Computed values

crystal & symmetry & functional & calculated bandgap energy [eV] \\
\hline
Rb5AgSOTe & #99 & evGW0@r2SCAN & 3.25 \\